First-principles data

GGA-PBEsol run on NbCo (P63/mmc) finished: density of states within about 0.4 eV of the Fermi level = 1.196 states/eV per atom
HISS run on rhombohedral Pd2Sn4Sb (R-3m, no. 166), neutral point defect Sb_Pd, periodic cell with 28 atoms finished: density of states within about 0.4 eV of the Fermi level = 0.340 states/eV per atom
r²SCAN run on tetragonal RuCo4Ni2 (I4mm, no. 107) finished: density of states within about 0.4 eV of the Fermi level = 1.004 states/eV per atom, spin polarisation near the Fermi level = -49.52 %, largest spin moment on one atom = 1.989 μB
r2SCAN+rVV10 run on tetragonal MoMnCo2 (P4/mmm, no. 123), neutral point defect H_i, periodic cell with 32 atoms (remark: doubtful) finished: density of states within about 0.4 eV of the Fermi level = 0.675 states/eV per atom, spin polarisation near the Fermi level = 5.12 %, net spin moment of the cell = 1.096 μB, largest spin moment on one atom = 3.232 μB
r²SCAN run on rhombohedral Y3Ag2Al7 (R-3m, no. 166), point defect Zr_Y (20-fold site), Zr doping level: 8.33% finished: density of states within about 0.4 eV of the Fermi level = 0.331 states/eV per atom
GGA-PBEsol run on tetragonal Zr3AgZn2 (P4/mmm, no. 123), vanadium substituting for Zr (13-fold site), 1 in every 12 substituted finished: density of states within about 0.4 eV of the Fermi level = 0.909 states/eV per atom, spin polarisation near the Fermi level = -0.80 %, largest spin moment on one atom = 1.636 μB
MS-PBEl run on In6GaTe4Se3 (Cm), neutral In vacancy (site 3 of 6), 42-atom cell finished: density of states within about 0.4 eV of the Fermi level = 0.351 states/eV per atom
GGA-PBEsol run on In6AlP3As4 (Cm) finished: density of states within about 0.4 eV of the Fermi level = 0.441 states/eV per atom
HSE run on rhombohedral Y2Co3Al (R-3m, no. 166) finished: density of states within about 0.4 eV of the Fermi level = 0.474 states/eV per atom
GGA-PBEsol run on rhombohedral Ag5Al3 (R3m, no. 160), point defect Si_Al (site 1 of 3), 1 in every 12 substituted (remark: doubtful) finished: density of states within about 0.4 eV of the Fermi level = 0.272 states/eV per atom
rMS-RPBEl run on Sc2Ir5B4 (Fmmm), neutral Ir vacancy (site 2 of 3), 33-atom cell finished: density of states within about 0.4 eV of the Fermi level = 0.350 states/eV per atom
rMS-RPBEl run on AlB2-type MoB2, point defect Al_B, 1 in every 16 substituted finished: density of states within about 0.4 eV of the Fermi level = 0.481 states/eV per atom
GGA-PBEsol run on trigonal Ba2Zn6Sn3 (P31m, no. 157), neutral point defect Zn_i, periodic cell with 33 atoms finished: density of states within about 0.4 eV of the Fermi level = 0.252 states/eV per atom
r²SCAN run on monoclinic Sn6Si5C (Cm, no. 8), point defect P_Si (site 5 of 5), 1 in every 15 substituted finished: density of states within about 0.4 eV of the Fermi level = 0.151 states/eV per atom
LDA run on Co10Ni3Pt3 (Imm2) finished: density of states within about 0.4 eV of the Fermi level = 1.207 states/eV per atom, spin polarisation near the Fermi level = -57.34 %, largest spin moment on one atom = 1.679 μB
vdW-DF3-opt2 run on hexagonal Ba2Au2SnAs (P-6m2, no. 187), point defect Zn_As, 1 in every 4 substituted finished: density of states within about 0.4 eV of the Fermi level = 0.523 states/eV per atom